Computed values

The etch step *NbOF2 + *F → NbOF3(g) (the Nb is an adatom, and takes F from the terrace) on Nb(110) whose terrace holds 7.3 F atoms per nm² (surface unit cell of 1.23 nm²) was studied in r2SCAN+rVV10, where its Nb-F separation at the saddle point (bond formed in the reaction) equals 2.51 Å, its Nb–F separation at the saddle point (shortest of 3 bonds broken in the reaction) equals 2.25 Å, its Nb–F separation at the saddle point (longest of 3 bonds broken in the reaction) equals 2.47 Å and its lower-bound estimate of the imaginary harmonic frequency at the transition state equals 62 1/cm.